When a Mg–H defect pair (Mg$_\text{Ga}$–H$_\text{i}$) in beta-gallium oxide in C2/m, #12 (charge 0, on the Ga site with 6 O at 1.94 to 2.07 Å, atom: Mg with 6 O at 1.97 to 2.19 Å, part of the defect) is calculated with PBEsol ΔSCF on r²SCAN geometries (remark: such values missed their lab check, which had only other elements; the frozen core may make Mg's shifts 10 to 20% too large), the core-level Mg 2p binding-energy shift (relative to Mg on Ga's site at charge -1) is 0.71 eV. We ran HSE06 ΔSCF on r²SCAN geometries on a N–H defect pair (N$_\text{O}$–H$_\text{i}$) in rock-salt magnesium oxide (charge 0, atom: Mg with 1 H at 1.86 Å, 5 O at 2.02 to 2.16 Å and 1 N at 2.21 Å, 1.9 Å from the defect) (remark: such values missed their lab check, which had only other elements; the frozen core may make Mg's shifts 10 to 20% too large) and found that its core-level Mg 2p binding-energy shift (relative to the perfect crystal) is -0.01 eV. We ran HSE06 ΔSCF on r²SCAN geometries on a Mg–P defect pair (Mg$_\text{Si}$–P$_\text{Si}$) in alpha-quartz silica (charge -1, atom: Mg with 4 O at 1.86 to 1.97 Å, part of the defect) (remark: such values missed their lab check, which had only other elements; the frozen core may make Mg's shifts 10 to 20% too large) and found that its core-level Mg 2p binding-energy shift (relative to Mg on Si's site at charge -2) is 1.30 eV. When a Mg–vacancy defect pair (Mg$_\text{In}$–Va$_\text{O}$) in bixbyite indium oxide (charge +1, on the In site with 6 O at 2.13 to 2.23 Å, atom: Mg with 5 O at 2.01 to 2.13 Å, part of the defect) is calculated with r²SCAN ΔSCF (remark: such values missed their lab check, which had only other elements; the frozen core may make Mg's shifts 10 to 20% too large), the core-level Mg 2p binding-energy shift (relative to Mg on In's site at charge -1) is 0.79 eV, the initial-state part of the Mg 2p shift (relative to Mg on In's site at charge -1) is 0.83 eV and the final-state (screening) part of the Mg 2p shift (relative to Mg on In's site at charge -1) is -0.04 eV. We ran r²SCAN ΔSCF on Mg on Ti's site in anatase TiO2 in I41/amd (charge 0, atom: Mg with 6 O at 1.94 to 2.51 Å, part of the defect) (remark: such values missed their lab check, which had only other elements; metastable, as the same atoms form a lower defect; the frozen core may make Mg's shifts 10 to 20% too large) and found that its core-level Mg 2p binding-energy shift (relative to Mg on Ti's site at charge -2) is 0.50 eV, its initial-state part of the Mg 2p shift (relative to Mg on Ti's site at charge -2) is 0.46 eV and its final-state (screening) part of the Mg 2p shift (relative to Mg on Ti's site at charge -2) is 0.04 eV. When a F–Mg defect pair (F$_\text{O}$–Mg$_\text{Hf}$) in HZO in Pc, #7 (polar orthorhombic phase, Hf and Zr in alternate (001) planes, charge -1, on the O site with 2 Hf at 2.04 to 2.13 Å and 1 Zr at 2.17 Å, atom: Mg with 1 F at 2.09 Å and 6 O at 2.10 to 2.50 Å, part of the defect) is calculated with r²SCAN ΔSCF (remark: such values missed their lab check, which had only other elements; the frozen core may make Mg's shifts 10 to 20% too large), the core-level Mg 2p binding-energy shift (relative to Mg on Hf's site at charge -2) is 0.38 eV, the initial-state part of the Mg 2p shift (relative to Mg on Hf's site at charge -2) is 0.32 eV and the final-state (screening) part of the Mg 2p shift (relative to Mg on Hf's site at charge -2) is 0.06 eV. When Mg on Si's site next to O on N's site in β-Si3N4 in P63/m (charge -1, on the N site with 3 Si at 1.73 Å, atom: Mg with 3 N at 1.93 Å and 1 O at 1.98 Å, part of the defect) is calculated with HSE06 ΔSCF on r²SCAN geometries (remark: such values missed their lab check, which had only other elements; the frozen core may make Mg's shifts 10 to 20% too large), the core-level Mg 2p binding-energy shift (relative to Mg on Si's site at charge -2) is 1.28 eV. We ran PBEsol ΔSCF on r²SCAN geometries on Mg replacing Hf (Mg$_\text{Hf}$) in monoclinic hafnium oxide (charge 0, atom: Mg with 7 O at 2.03 to 2.33 Å, part of the defect) (remark: such values missed their lab check, which had only other elements; the frozen core may make Mg's shifts 10 to 20% too large) and found that its core-level Mg 2p binding-energy shift (relative to Mg on Hf's site at charge -2) is 0.56 eV. We ran r²SCAN ΔSCF on a F–Mg defect pair (F$_\text{O}$–Mg$_\text{Al}$) in α-alumina in R$\bar{3}$c, #167 (charge 0, atom: Mg with 5 O at 1.93 to 2.07 Å and 1 F at 1.98 Å, part of the defect) (remark: such values missed their lab check, which had only other elements; the frozen core may make Mg's shifts 10 to 20% too large) and found that its core-level Mg 2p binding-energy shift (relative to Mg on Al's site at charge -1) is 0.85 eV, its initial-state part of the Mg 2p shift (relative to Mg on Al's site at charge -1) is 0.80 eV and its final-state (screening) part of the Mg 2p shift (relative to Mg on Al's site at charge -1) is 0.05 eV. When a Mg–vacancy defect pair (Mg$_\text{Ga}$–Va$_\text{N}$) in wurtzite gallium nitride in P6$_3$mc, #186 (charge 0, atom: Mg with 3 N at 2.00 Å, part of the defect) is calculated with r²SCAN ΔSCF (remark: such values missed their lab check, which had only other elements; the frozen core may make Mg's shifts 10 to 20% too large), the core-level Mg 2p binding-energy shift (relative to Mg on Ga's site at charge -1) is 1.09 eV, the initial-state part of the Mg 2p shift (relative to Mg on Ga's site at charge -1) is 1.22 eV and the final-state (screening) part of the Mg 2p shift (relative to Mg on Ga's site at charge -1) is -0.13 eV. We ran r²SCAN ΔSCF on Mg on Zn's site next to Si on Ga's site in InGaZnO4 in P2/m (Ga and Zn ordered in rows, charge +1, atom: Mg with 5 O at 1.96 to 2.19 Å, part of the defect) (remark: such values missed their lab check, which had only other elements; the frozen core may make Mg's shifts 10 to 20% too large) and found that its core-level Mg 2p binding-energy shift (relative to Mg on Zn's site at charge 0) is 0.52 eV, its initial-state part of the Mg 2p shift (relative to Mg on Zn's site at charge 0) is 0.48 eV and its final-state (screening) part of the Mg 2p shift (relative to Mg on Zn's site at charge 0) is 0.04 eV. We ran HSE06 ΔSCF on r²SCAN geometries on a Ga–Mg defect pair (Ga$_\text{Zn}$–Mg$_\text{Zn}$) in zincite (zinc oxide) (charge +1, atom: Mg with 4 O at 1.95 to 2.00 Å, part of the defect) (remark: such values missed their lab check, which had only other elements; the frozen core may make Mg's shifts 10 to 20% too large) and found that its core-level Mg 2p binding-energy shift (relative to Mg on Zn's site at charge 0) is 0.59 eV. We ran r²SCAN ΔSCF on a Mg–H defect pair (Mg$_\text{Zr}$–H$_\text{i}$) in monoclinic zirconia (charge -1, atom: Mg with 7 O at 2.07 to 2.54 Å and 1 H at 2.11 Å, part of the defect) (remark: such values missed their lab check, which had only other elements; the frozen core may make Mg's shifts 10 to 20% too large) and found that its core-level Mg 2p binding-energy shift (relative to Mg on Zr's site at charge -2) is 0.29 eV, its initial-state part of the Mg 2p shift (relative to Mg on Zr's site at charge -2) is 0.32 eV and its final-state (screening) part of the Mg 2p shift (relative to Mg on Zr's site at charge -2) is -0.03 eV. When a Mg–C defect pair (Mg$_\text{C}$–C$_\text{i}$) in cubic diamond (carbon) (charge -2, atom: Mg with 11 C at 1.89 to 2.59 Å, part of the defect) is calculated with r²SCAN ΔSCF (remark: such values missed their lab check, which had only other elements; the frozen core may make Mg's shifts 10 to 20% too large), the core-level Mg 2p binding-energy shift (relative to Mg on C's site at charge -2) is 2.18 eV, the initial-state part of the Mg 2p shift (relative to Mg on C's site at charge -2) is 1.96 eV and the final-state (screening) part of the Mg 2p shift (relative to Mg on C's site at charge -2) is 0.22 eV. We ran HSE06 ΔSCF on r²SCAN geometries on a Mg–O defect pair (Mg$_\text{Al}$–O$_\text{N}$) in wurtzite aluminum nitride in P6$_3$mc, #186 (charge 0, atom: Mg with 3 N at 2.00 to 2.03 Å and 1 O at 2.08 Å, part of the defect) (remark: such values missed their lab check, which had only other elements; the frozen core may make Mg's shifts 10 to 20% too large) and found that its core-level Mg 2p binding-energy shift (relative to Mg on Al's site at charge -1) is 1.20 eV.